Computed values

GdSF in P4/nmm by r²SCAN => dNN(Gd–F) 2.48 angstrom, dNN(Gd–S) 2.84 angstrom
BaSbF7 in P-1 by r²SCAN => formation energy relative to the convex hull 0.0 meV per atom, cohesive energy 4.33 eV/atom, ρ 4.88 g/cm^3, formation enthalpy with spin-orbit coupling -3.132 eV/atom